Simulation summary

r²SCAN run on low-density amorphous InGaZnO4 (4.75 g/cm³), Ga atom (with a share of the trapped electrons; neighbours O at 1.89, 1.90 and 2.03 Å; nearest metal In at 2.71 Å; 2.91 Å from the defect) at an O vacancy holding one H (charge -1; as H on metal; the missing O was bonded to 2 Ga and 1 Zn; nearest metals Zn at 1.7 Å, Ga at 1.7 Å, Ga at 2.9 Å, Ga at 3.5 Å and In at 3.8 Å) (remark: not checked against measurements; a learned potential made the glass; metals trap two of the electrons, and in HSE06 such forms are almost never as stable as charge +1; without the cell's charged background, about 0.2 eV higher per unit of positive charge; with the core hole its sign may differ) finished: Ga 1s BE shift (initial state only) vs. mean Ga BE of the defect-free film = 0.05 eV, Ga 1s BE shift (initial state only, same atom, defective minus pristine) = 0.31 eV